Calculated properties

| Crystal | Symmetry | System | Method | Result |
|---|---|---|---|---|
| Fe2 Ir3(0001) | R-3m, no. 166 | 10.6 Å film | r²SCAN | mean distance to the nearest neighbour 2.580 Å; distance between the film's outermost nuclei 8.354 Å; shortest distance between two atoms 2.562 Å |
| Ga1 Pt8(110) | I4/mmm, no. 139 | 11.7 Å film | r²SCAN | mean distance to the nearest neighbour 2.695 Å; distance between the film's outermost nuclei 9.625 Å; shortest distance between two atoms 2.644 Å |
| ZrMoS2Te2 | Cm | sheet, 2 layers | r2SCAN+D3(BJ) | mean distance to the nearest neighbour 2.563 Å; height between the outermost atoms 9.972 Å; mean spacing of the layers 6.535 Å |
| Ru1 Sn2(100) | I4/mcm, no. 140 | 9.5 Å film | r²SCAN | mean distance to the nearest neighbour 2.670 Å; distance between the film's outermost nuclei 8.635 Å; shortest distance between two atoms 2.621 Å |
| Fe2 Ir1(100) | C2/m, no. 12 | 8.3 Å film | r²SCAN | mean distance to the nearest neighbour 2.487 Å; distance between the film's outermost nuclei 7.244 Å; shortest distance between two atoms 2.409 Å |
| Ga1 Si2 Y2(100) | Immm, no. 71 | 4.0 Å film | r²SCAN | mean distance to the nearest neighbour 2.672 Å; distance between the film's outermost nuclei 2.819 Å; shortest distance between two atoms 2.467 Å |
| Hf2ZrCoCu2Al3 | Amm2 | (110) surface, 7.5 Å film | r²SCAN | mean distance to the nearest neighbour 2.510 Å; distance between the film's outermost nuclei 6.742 Å; shortest distance between two atoms 2.430 Å |
| Rh2 Sc1 Zr1(110) | Fm-3m, no. 225 | 11.4 Å film | r²SCAN | mean distance to the nearest neighbour 2.740 Å; distance between the film's outermost nuclei 9.492 Å; shortest distance between two atoms 2.624 Å |
| Al2 Ge1 Mn1 | - | (001)-cut slab, about 8 Å thick (on the ordered crystal's own axes), with Tl for the outermost Al | PBEsol | mean distance to the nearest neighbour 2.605 Å; height between the outermost atoms 8.555 Å; distance from a replaced site to the nearest atom of the rest of the film 3.086 Å |
| Au4 Zn1(0001) | R-3m, no. 166 | 11.4 Å film | r²SCAN | mean distance to the nearest neighbour 2.764 Å; distance between the film's outermost nuclei 8.997 Å; shortest distance between two atoms 2.660 Å |
| Ir4CuAl5 | P4/mmm | (110) surface, 4.2 Å film | r²SCAN | mean distance to the nearest neighbour 2.551 Å; distance between the film's outermost nuclei 2.188 Å; shortest distance between two atoms 2.505 Å |
| K2 Pd3 Se4(110) | Fmmm, no. 69 | 10.9 Å film | r²SCAN | mean distance to the nearest neighbour 2.638 Å; distance between the film's outermost nuclei 9.178 Å; shortest distance between two atoms 2.391 Å |
| CuAl11 | C2/m | (100) surface, 21.7 Å film | r²SCAN | mean distance to the nearest neighbour 2.715 Å; distance between the film's outermost nuclei 20.49 Å; shortest distance between two atoms 2.590 Å |
| Ag1 Al5 Ni4(110) | P4/mmm, no. 123 | 4.1 Å film | r²SCAN | mean distance to the nearest neighbour 2.472 Å; distance between the film's outermost nuclei 2.304 Å; shortest distance between two atoms 2.390 Å |
| Heusler ScCu2Ga(110) | Fm-3m, no. 225 | 6.5 Å film | r²SCAN | mean distance to the nearest neighbour 2.600 Å; distance between the film's outermost nuclei 4.610 Å; shortest distance between two atoms 2.557 Å |
| Cu2 Sb3(10-11) | R-3c, no. 167 | 11.2 Å film | PBEsol | mean distance to the nearest neighbour 2.537 Å; distance between the film's outermost nuclei 9.386 Å; shortest distance between two atoms 2.480 Å |
| Li2 O1(311) | Fm-3m, no. 225 | 9.7 Å film | HSE06 | mean distance to the nearest neighbour 1.847 Å; distance between the film's outermost nuclei 8.676 Å; shortest distance between two atoms 1.700 Å |
| Au1 Pd2 Zn1 | - | (110)-cut slab, about 9 Å thick, with Ag for the outermost Au | PBEsol | mean distance to the nearest neighbour 2.633 Å; height between the outermost atoms 7.160 Å; distance from a replaced site to the nearest atom of the rest of the film 2.725 Å |
| MgCd2Hg2Se5 | I-4m2 | (100) surface, 6.5 Å film | r²SCAN | mean distance to the nearest neighbour 2.596 Å; distance between the film's outermost nuclei 4.772 Å; shortest distance between two atoms 2.509 Å |
| Hf3ZrCo2 | Pmc21 | (110) surface, 7.6 Å film | PBEsol | mean distance to the nearest neighbour 2.487 Å; distance between the film's outermost nuclei 6.345 Å; shortest distance between two atoms 2.400 Å |
| Pt4Ag | R-3m | (0001) surface, 11.6 Å film | r²SCAN | mean distance to the nearest neighbour 2.772 Å; distance between the film's outermost nuclei 9.408 Å; shortest distance between two atoms 2.772 Å |
| Fe3 Pt1(10-10) | P6_3/mmc, no. 194 | 11.2 Å film | r²SCAN | mean distance to the nearest neighbour 2.534 Å; distance between the film's outermost nuclei 9.796 Å; shortest distance between two atoms 2.506 Å |
| Co2 Cu1 Ti2(100) | P4/mbm, no. 127 | 10.0 Å film | r²SCAN | mean distance to the nearest neighbour 2.429 Å; distance between the film's outermost nuclei 8.666 Å; shortest distance between two atoms 2.331 Å |
| Zr2AgAl | I4/mmm | (100) surface, 8.6 Å film | r²SCAN | mean distance to the nearest neighbour 2.917 Å; distance between the film's outermost nuclei 6.540 Å; shortest distance between two atoms 2.883 Å |
| Au5 Pt1(010) | Cmmm, no. 65 | 17.9 Å film | r²SCAN | mean distance to the nearest neighbour 2.842 Å; distance between the film's outermost nuclei 15.96 Å; shortest distance between two atoms 2.824 Å |
| Ca1 Nb2 O6 Sr1(100) | I-42m, no. 121 | 11.2 Å film | r²SCAN | mean distance to the nearest neighbour 2.078 Å; distance between the film's outermost nuclei 10.24 Å; shortest distance between two atoms 1.881 Å |
| Ge1 Rh1 Ru1 Ta1(100) | I-4m2, no. 119 | 6.0 Å film | r²SCAN | mean distance to the nearest neighbour 2.633 Å; distance between the film's outermost nuclei 4.147 Å; shortest distance between two atoms 2.569 Å |
| TiSiC2 | P3m1 | (11-20) surface, 8.1 Å film | r²SCAN | mean distance to the nearest neighbour 1.876 Å; distance between the film's outermost nuclei 6.767 Å; shortest distance between two atoms 1.784 Å |
| Ca2NCl | P63/mmc | (11-20) surface, 5.4 Å film | HSE06 | mean distance to the nearest neighbour 2.390 Å; distance between the film's outermost nuclei 4.414 Å; shortest distance between two atoms 2.191 Å |
| Ag2 Ga1 Sr2(100) | C2/c, no. 15 | 15.0 Å film | r²SCAN | mean distance to the nearest neighbour 2.923 Å; distance between the film's outermost nuclei 13.31 Å; shortest distance between two atoms 2.671 Å |
| As2 Cr1(100) | C2/m, no. 12 | 7.6 Å film | PBEsol | mean distance to the nearest neighbour 2.443 Å; distance between the film's outermost nuclei 6.115 Å; shortest distance between two atoms 2.398 Å |
| CaInClBr2 | Cmcm | (100) surface, 8.5 Å film | HSE06 | mean distance to the nearest neighbour 2.805 Å; distance between the film's outermost nuclei 7.203 Å; shortest distance between two atoms 2.738 Å |